When a sheet of Bi4S3Se3 (space group C2/m) (1 layer) is calculated with r²SCAN+D3(BJ), the valence band maximum below the vacuum level is 6.37 eV.
We ran DFT (PBEsol) on the O3-KCrS₂(112̄0) surface (7.2 Å film) and found that its valence band maximum below the vacuum level is 3.26 eV.
We ran DFT (PBEsol) on the BaTa₂O₆(100) surface (space group Pbam, No. 55) (9.1 Å film) and found that its valence band maximum below the vacuum level is 5.86 eV.
When the LaSiGeTaO₈(100) surface (space group I4̄m2, No. 119) (6.9 Å film) is calculated with DFT (PBE), the valence band maximum below the vacuum level is 7.02 eV.